Calculated properties

beta-N₄Si₃, Re substitutional on Si (Re_{Si}), overall spin moment 1 μB when the defect charge is -4, 2 μB when it is -5, metastable arrangement when it is -5 / DD-r2SCAN (remark: one charge is never the lowest (negative U); an unsure charge correction; such values missed their lab check) / relaxation energy in charge state -4, from the equilibrium geometry of charge state -5 0.91 eV / Huang–Rhys factor S for relaxation in charge state -4 from the geometry of charge state -5 33 / ħω_eff, charge state q = -4, along the -4/-5 configuration coordinate 22 meV / relaxation energy in charge state -5, from the equilibrium geometry of charge state -4 1.29 eV / Huang–Rhys factor S for relaxation in charge state -5 from the geometry of charge state -4 38 / ħω_eff, charge state q = -5, along the -4/-5 configuration coordinate 30 meV
monoclinic HfO2 (space group P21/c), Mo on Hf's site, net spin 1 μB at charge -3 and 0 μB at charge -4, in a metastable form at charge -3 / DD-r2SCAN (remark: one charge is never the lowest (negative U); such values missed their lab check) / relaxation energy in charge state -3, from the equilibrium geometry of charge state -4 1.02 eV / Huang–Rhys factor S for relaxation in charge state -3 from the geometry of charge state -4 33 / ħω_eff, charge state q = -3, along the -3/-4 configuration coordinate 25 meV / relaxation energy in charge state -4, from the equilibrium geometry of charge state -3 0.97 eV / Huang–Rhys factor S for relaxation in charge state -4 from the geometry of charge state -3 29 / ħω_eff, charge state q = -4, along the -3/-4 configuration coordinate 27 meV
α-Al₂O₃ (space group No. 167), Ga substitutional on Al (Ga_{Al}), total magnetic moment 1 μB for q = -1 and 0 μB for q = -2 / r2SCAN meta-GGA (remark: one charge is never the lowest (negative U); such values missed their lab check) / relaxation energy in charge state -1, from the equilibrium geometry of charge state -2 1.66 eV / Huang–Rhys factor S for relaxation in charge state -1 from the geometry of charge state -2 38 / ħω_eff, charge state q = -1, along the -1/-2 configuration coordinate 37 meV / ħω_eff, charge state q = -2, along the -1/-2 configuration coordinate 38 meV / emission FWHM at 0 K for hole capture in charge state -2 0.70 eV
diamond cubic Si, Ga-C pair (Ga_{Si}–Cᵢ), overall spin moment 0 μB when the defect charge is +1, 1 μB when it is 0, metastable arrangement when it is 0 / DD-r2SCAN (remark: it has rearranged away from the named sites; from an extrapolated curve; such values missed their lab check) / relaxation energy in charge state 0, from the equilibrium geometry of charge state +1 0.41 eV
wurtzite GaN, Mn substitutional on Ga (Mn_{Ga}), total magnetic moment 2 μB for q = +2 and 3 μB for q = +1 / HISS (remark: such values missed their lab check) / relaxation energy in charge state +2, from the equilibrium geometry of charge state +1 0.63 eV / Huang–Rhys factor S for relaxation in charge state +2 from the geometry of charge state +1 11 / ħω_eff, charge state q = +2, along the +2/+1 configuration coordinate 51 meV / relaxation energy in charge state +1, from the equilibrium geometry of charge state +2 0.83 eV / Huang–Rhys factor S for relaxation in charge state +1 from the geometry of charge state +2 15 / ħω_eff, charge state q = +1, along the +2/+1 configuration coordinate 52 meV
cubic AsB, B monovacancy (V_{B}), total magnetic moment 2 μB for q = -1 and 1 μB for q = -2 / DD-r2SCAN (remark: the spin is unsure; such values missed their lab check) / relaxation energy in charge state -1, from the equilibrium geometry of charge state -2 0.18 eV / Huang–Rhys factor S for relaxation in charge state -1 from the geometry of charge state -2 9.0 / ħω_eff, charge state q = -1, along the -1/-2 configuration coordinate 20 meV / relaxation energy in charge state -2, from the equilibrium geometry of charge state -1 0.12 eV / Huang–Rhys factor S for relaxation in charge state -2 from the geometry of charge state -1 6.9 / ħω_eff, charge state q = -2, along the -1/-2 configuration coordinate 17 meV
alpha-quartz O₂Si (space group No. 154), interstitial Na (Naᵢ), total magnetic moment 0 μB for q = +1 and 1 μB for q = 0 / r2SCAN meta-GGA (remark: one charge is never the lowest (negative U); from an extrapolated curve; such values missed their lab check) / relaxation energy in charge state 0, from the equilibrium geometry of charge state +1 3.18 eV
m-O₂Zr, Re substitutional on Zr (Re_{Zr}), overall spin moment 2 μB when the defect charge is -1, 1 μB when it is -2, metastable arrangement when it is -2 / HSE06 hybrid DFT (remark: one charge is never the lowest (negative U); from an extrapolated curve; such values missed their lab check) / relaxation energy in charge state -2, from the equilibrium geometry of charge state -1 1.07 eV / Huang–Rhys factor S for relaxation in charge state -2 from the geometry of charge state -1 46
4H-CSi, C monovacancy (V_{C}), at the k site of the C sublattice, magnetization 1 μB (charge state +1) and 0 μB (charge state 0), metastable geometry in charge state 0 / HISS (remark: a lower electronic state was found; such values missed their lab check) / relaxation energy in charge state +1, from the equilibrium geometry of charge state 0 0.80 eV / Huang–Rhys factor S for relaxation in charge state +1 from the geometry of charge state 0 18 / ħω_eff, charge state q = +1, along the +1/0 configuration coordinate 41 meV / relaxation energy in charge state 0, from the equilibrium geometry of charge state +1 0.73 eV / Huang–Rhys factor S for relaxation in charge state 0 from the geometry of charge state +1 16 / ħω_eff, charge state q = 0, along the +1/0 configuration coordinate 42 meV
β-Ga₂O₃, Fe substitutional on Ga (Fe_{Ga}), Ga site with O coordination number 6 and average bond distance 2.00 Å, supercell moment 4 μB for charge +1, 5 μB for charge 0 / HISS (remark: the spin is unsure; such values missed their lab check) / relaxation energy in charge state +1, from the equilibrium geometry of charge state 0 1.02 eV / Huang–Rhys factor S for relaxation in charge state +1 from the geometry of charge state 0 23 / ħω_eff, charge state q = +1, along the +1/0 configuration coordinate 38 meV / relaxation energy in charge state 0, from the equilibrium geometry of charge state +1 1.31 eV / Huang–Rhys factor S for relaxation in charge state 0 from the geometry of charge state +1 29 / ħω_eff, charge state q = 0, along the +1/0 configuration coordinate 40 meV
alpha-Ge, Cu substitutional (Cu_{Ge}), total magnetic moment 1 μB for q = 0 and 2 μB for q = -1 / r2SCAN meta-GGA (remark: the spin is unsure; depends on the cell's size; such values missed their lab check) / relaxation energy in charge state 0, from the equilibrium geometry of charge state -1 0.01 eV / Huang–Rhys factor S for relaxation in charge state 0 from the geometry of charge state -1 1.1 / ħω_eff, charge state q = 0, along the 0/-1 configuration coordinate 9 meV / relaxation energy in charge state -1, from the equilibrium geometry of charge state 0 0.02 eV / Huang–Rhys factor S for relaxation in charge state -1 from the geometry of charge state 0 1.7 / ħω_eff, charge state q = -1, along the 0/-1 configuration coordinate 10 meV
zinc-blende GeSi, interstitial Ge (Geᵢ), ordered compound, not a random alloy, M_tot(q = +1) = 1 μB, M_tot(q = 0) = 0 μB, q = +1 in a local, not global, energy minimum / HISS (remark: one charge is never the lowest (negative U); the same atoms are lower as another defect; such values missed their lab check) / relaxation energy in charge state +1, from the equilibrium geometry of charge state 0 0.33 eV / relaxation energy in charge state 0, from the equilibrium geometry of charge state +1 0.41 eV
HfO₄Zr (space group No. 7), Co substitutional on Hf (Co_{Hf}), total magnetic moment 5 μB for q = 0 and 4 μB for q = -1 / HISS (remark: the same atoms are lower as another defect; such values missed their lab check) / relaxation energy in charge state 0, from the equilibrium geometry of charge state -1 1.33 eV / Huang–Rhys factor S for relaxation in charge state 0 from the geometry of charge state -1 38 / ħω_eff, charge state q = 0, along the 0/-1 configuration coordinate 30 meV / relaxation energy in charge state -1, from the equilibrium geometry of charge state 0 1.39 eV / Huang–Rhys factor S for relaxation in charge state -1 from the geometry of charge state 0 38 / ħω_eff, charge state q = -1, along the 0/-1 configuration coordinate 32 meV
HfO₄Si (space group No. 141), Si monovacancy (V_{Si}), total magnetic moment 3 μB for q = +1 and 2 μB for q = 0 / r2SCAN meta-GGA (remark: the same atoms are lower as another defect; the spin is unsure; from an extrapolated curve; such values missed their lab check) / relaxation energy in charge state +1, from the equilibrium geometry of charge state 0 0.92 eV / Huang–Rhys factor S for relaxation in charge state +1 from the geometry of charge state 0 26
cubic diamond (C), Ga substitutional (Ga_{C}), total magnetic moment 1 μB for q = 0 and 0 μB for q = -1 / r2SCAN meta-GGA (remark: such values missed their lab check) / relaxation energy in charge state 0, from the equilibrium geometry of charge state -1 0.08 eV / Huang–Rhys factor S for relaxation in charge state 0 from the geometry of charge state -1 1.1 / ħω_eff, charge state q = 0, along the 0/-1 configuration coordinate 71 meV / relaxation energy in charge state -1, from the equilibrium geometry of charge state 0 0.19 eV / Huang–Rhys factor S for relaxation in charge state -1 from the geometry of charge state 0 2.1 / ħω_eff, charge state q = -1, along the 0/-1 configuration coordinate 89 meV
InGaZnO4 (space group P2/m), Tc on Ga's site, with its cations ordered, net spin 3 μB at charge +1 and 4 μB at charge 0 / DD-r2SCAN (remark: such values missed their lab check) / relaxation energy in charge state +1, from the equilibrium geometry of charge state 0 1.44 eV / Huang–Rhys factor S for relaxation in charge state +1 from the geometry of charge state 0 35 / ħω_eff, charge state q = +1, along the +1/0 configuration coordinate 38 meV / relaxation energy in charge state 0, from the equilibrium geometry of charge state +1 1.41 eV / Huang–Rhys factor S for relaxation in charge state 0 from the geometry of charge state +1 40 / ħω_eff, charge state q = 0, along the +1/0 configuration coordinate 32 meV